Computed values

At the DFT (r2SCAN) level, a free-standing 0.47 nm diameter [110] nanowire of Al3Ti (I4/mmm) (D022 structure, 6 atoms per repeat, as Al4Ti2) (remark: not checked against measurements; partly reconstructed from the ideal cut; magnetic here, unlike the bulk, perhaps spuriously) shows an excess energy over the bulk crystal (0 K, surplus atoms referred to Ti metal) of 1.571 eV/atom and an excess energy per nominal surface area (0 K, surplus atoms referred to Ti metal) of 1.89 J/m².